DFT results

LDA run on half-Heusler ScPdBi finished: volume = 21.4 Å³ per atom